{"formula": "amorphous InGaZnO4 of low density (4.75 g/cm³)", "case": "O atom (bonded to 1 In, 1 Ga and 1 Zn; 3.69 Å from the defect) at an O vacancy (charge +2; the missing O was bonded to 3 In; nearest metals In at 2.4 Å, In at 2.6 Å, In at 2.9 Å, Zn at 3.1 Å and In at 4.0 Å)", "xc": "DFT-r2SCAN", "remark": "such values missed their lab check; a learned potential made the glass", "quadrupole coupling C_Q of ¹⁷O [MHz]": 5.11, "field-gradient asymmetry η": 0.33}